compound	symmetry	method	remark	result
Hf-Ag-Zn compound Hf4AgZn	P4/mmm	MACE-MPA-0 (machine-learned potential)	-	bulk modulus K 117 GPa
Cd4MgZnSe5Te	Cm	DFT-HSE06	-	highest phonon frequency at q = 0 for the cell used in the calculation 291.4 1/cm; energy of mixing ΔE_mix (reference states: Cd4Zn2Se5Te and Cd4Mg2Se5Te, both in space group Cm) 8.725 meV atom⁻¹
L12 CrPd3	Pm-3m	DFT-r2SCAN	not the ground state	heat of formation -0.13 eV/atom
barium silver copper sulfide Ba2AgCuS4	P4/mmm	PET-OMAD-S (machine-learned potential)	-	heat of formation -1.09 eV/atom